Computed values

r2SCAN meta-GGA predicts that C2ReU (Pnma) has an atomic volume of 12.3 Å^3/atom.
r2SCAN meta-GGA predicts that the (101) face of AgCd2GaS4 (I-42m) (outermost layer a half-occupied layer of Ag, subsurface S, from the bulk band edges) has an ionisation energy of 6.01 eV.
r2SCAN with HSE06 band edges predicts that Se vacancy in CuInSeS (Cc) (in the growth that favours it most) has a defect formation energy ΔHD,q (q = 0, EF = EV) of 1.26 eV and a defect formation energy ΔHD,q (q = -1, EF = EV) of 2.78 eV.
HSE06 hybrid DFT predicts that the (001) surface of BaYF5 (C2/c) (ending in F over F and BaYF, from the bulk band edges) has an electron affinity of 0.28 eV.
r2SCAN meta-GGA predicts that a neutral O monovacancy in BaO7Te2Zn (Ama2) (4b position, fractional coordinates (0.25, 0.48, 0.97), oxygen-rich conditions) has an unrelaxed defect formation energy of 3.45 eV and a total moment difference (final − initial) of 0.0 μB.
r2SCAN meta-GGA gives a defect pair of a S dopant on a C site and a N dopant on a C site in 4H-silicon carbide (P6_3mc) a lowest energy found at a separation of 4.35 Å relative to the nearest-neighbor pair (charge state +3) of -0.30 eV and a lowest energy found at a separation of 4.36 Å relative to the nearest-neighbor pair (charge state +3) of -0.29 eV.
r2SCAN with HSE06 band edges predicts that a S monovacancy in Ag3PS4 (silver thiophosphate) (Pmn2_1) (4b site (0.22, 0.66, 0.57)) (remark: further charges may be stable) has a zero-phonon line for electron capture in charge state +1 of 1.82 eV, a Franck-Condon shift dFC for capture of an electron by a center of charge +1 of 0.90 eV, an average phonon energy ⟨ħω⟩ for electron trapping at a defect of charge +1 of 31 meV, a configuration-coordinate crossing-point barrier for electron capture by the +1 charge state of 0.23 eV, a peak emission energy Eem for electron capture at charge +1 (if radiative) of 0.92 eV and a PL FWHM (300 K, electron capture, initial charge +1) of 0.54 eV.
r2SCAN meta-GGA gives the (0001) face of B2Co3Tm (P6/mmm) (outermost layer TmB2, subsurface 3 Co and, on the other side, outermost layer 3 Co, subsurface TmB2) an avg. surface energy γs of 2.81 J/m^2 and a mean surface stress (fxx + fyy)/2 (tension positive) of 2.1 N/m.